DFT results

- orthorhombic Hf2ZrNbN4 [Cmmm, No. 65]: DFT-r2SCAN longest distance from N to its first shell of neighbours 2.266 Å
- BN [Fmm2], +4.5% biaxial strain in the (010) plane: rev-vdW-DF2 longest distance from N to its first shell of neighbours 1.516 Å, strain normal to the (010) plane 0.169 %
- orthorhombic W2MoN3 [Amm2, No. 38], biaxially strained by +1.5% in the (010) plane: DFT-PBE longest distance from N to its first shell of neighbours 2.276 Å, strain normal to the (010) plane -0.971 %
- monoclinic ordered SnGe1.5Si0.5N4 [Cm, No. 8], biaxially strained by +1.5% in the (001) plane: DFT-PBEsol longest distance from N to its first shell of neighbours 2.143 Å, strain normal to the (001) plane -0.612 %
- monoclinic Li4ScNbN4 [P2/m, No. 10], -2% [100] uniaxial strain: DFT-PBEsol longest distance from N to its first shell of neighbours 2.218 Å, mean transverse strain 0.284 %
- GeSi2N4 [Pm], +1.6% uniaxial strain along [100]: DFT-PBEsol longest distance from N to its first shell of neighbours 1.844 Å
- LiSiNO [Pca21], -1.2% uniaxial strain along [010]: DFT-PBE longest distance from N to its first shell of neighbours 1.775 Å, mean transverse strain 0.191 %
- monoclinic TaNbCN [Pm, No. 6], +3% [100] uniaxial strain: DFT-r2SCAN longest distance from N to its first shell of neighbours 2.195 Å, mean transverse strain -1.069 %
- monoclinic Ta2Nb2CN3 [Cm, No. 8], +3% [100] uniaxial strain: DFT-r2SCAN longest distance from N to its first shell of neighbours 2.336 Å, mean transverse strain -1.009 %
- orthorhombic ordered Ta0.5Nb0.5N [Pmm2, No. 25], 1.5 GPa: DFT-PBEsol longest distance from N to its first shell of neighbours 2.230 Å, change in volume -0.428 %
- monoclinic ordered Si0.5Ge2.5N4 [Pm, No. 6], biaxially strained by +1.5% in the (001) plane: DFT-r2SCAN longest distance from N to its first shell of neighbours 1.879 Å, strain normal to the (001) plane -1.198 %
- orthorhombic ordered TiNCl0.5Br0.5 [Pmm2, No. 25]: PBE+D3(BJ) longest distance from N to its first shell of neighbours 2.002 Å
- CrFeCN [P3m1], -2.4% biaxial strain in the (0001) plane, other dimensions held: DFT-PBE (remark: doubtful) longest distance from N to its first shell of neighbours 2.101 Å
- orthorhombic Hf2ZrNb2N5 [Immm, No. 71], biaxially strained by +0.75% in the (001) plane: DFT-PBEsol longest distance from N to its first shell of neighbours 2.251 Å, strain normal to the (001) plane -0.609 %
- sinoite (Si2N2O), biaxially strained by -2% in the (001) plane: DFT (LDA) longest distance from N to its first shell of neighbours 1.712 Å, strain normal to the (001) plane 0.335 %
- orthorhombic Ta2Nb3C2N3 [Amm2, No. 38], biaxially strained by +2.4% in the (001) plane: DFT-r2SCAN longest distance from N to its first shell of neighbours 2.292 Å, strain normal to the (001) plane -1.353 %
- orthorhombic HfMoN2 [Pnnm, No. 58], -0.5% [010] uniaxial strain: DFT-PBEsol longest distance from N to its first shell of neighbours 2.225 Å, mean transverse strain 0.143 %
- Hf3ZrN4 [Cmmm], at 6 GPa: DFT-PBE longest distance from N to its first shell of neighbours 2.291 Å, change in volume -2.147 %
- orthorhombic Mg7SiN6 [Ibam, No. 72], biaxially strained by +1.6% in the (001) plane: DFT-PBE longest distance from N to its first shell of neighbours 2.261 Å, strain normal to the (001) plane -1.480 %
- triclinic ordered AlTa0.5Nb0.5N2O [P1, No. 1], -1.6% [100] uniaxial strain: DFT-PBE longest distance from N to its first shell of neighbours 1.973 Å, mean transverse strain 0.429 %
- monoclinic YSc3AlN5 [Cm, No. 8], biaxially strained by -0.5% in the (010) plane: DFT-PBEsol (remark: doubtful) longest distance from N to its first shell of neighbours 2.342 Å
- monoclinic ScInAl4N6 [Cm, No. 8], biaxially strained by -3% in the (001) plane: DFT-PBE longest distance from N to its first shell of neighbours 2.192 Å, strain normal to the (001) plane 2.223 %
- monoclinic InGa2Al3N6 [Cm, No. 8], +0.5% [001] uniaxial strain: DFT-r2SCAN longest distance from N to its first shell of neighbours 2.158 Å, mean transverse strain -0.101 %
- orthorhombic ordered Ga0.5Al0.5N [Pmn21, No. 31], 4 GPa: DFT-PBEsol longest distance from N to its first shell of neighbours 1.942 Å, change in volume -1.942 %
- Nb2CN [C2/m], -3% biaxial strain in the (001) plane: DFT-PBE longest distance from N to its first shell of neighbours 2.311 Å, strain normal to the (001) plane 2.199 %
- monoclinic InGa2N3 [Cm, No. 8], biaxially strained by -1% in the (100) plane: DFT-PBE longest distance from N to its first shell of neighbours 2.188 Å, strain normal to the (100) plane 0.804 %
- monoclinic ordered In0.5Ga0.25Al0.25N [Pm, No. 6], biaxially strained by +3% in the (010) plane: DFT-PBE longest distance from N to its first shell of neighbours 2.248 Å, strain normal to the (010) plane -1.794 %
- orthorhombic Ti3Nb2N5 [Immm, No. 71]: DFT-r2SCAN longest distance from N to its first shell of neighbours 2.221 Å
- Hf3ZrN2 [Amm2], +1.5% biaxial strain in the (100) plane: DFT-PBE longest distance from N to its first shell of neighbours 2.311 Å, strain normal to the (100) plane -0.737 %
- orthorhombic ordered Sc0.5In0.5N [Pmn21, No. 31], +0.8% [001] uniaxial strain: DFT-r2SCAN longest distance from N to its first shell of neighbours 2.178 Å, mean transverse strain -0.328 %
- InGaNAs [Pmm2], -3% biaxial strain in the (100) plane: DFT-PBEsol longest distance from N to its first shell of neighbours 2.189 Å, strain normal to the (100) plane 3.751 %
- orthorhombic Hf4ZrC2N3 [Imm2, No. 44]: DFT-PBE longest distance from N to its first shell of neighbours 2.334 Å